Calculated properties

- TiBr₂, two-dimensional (2D) nanosheet, uniaxial strain εxx = -1.2%, x ∥ shortest lattice vector: SevenNet-0 (machine-learned potential) strain energy per atom 0.659 meV per atom, σ2D (uniaxial, tensile positive) -0.487 N/m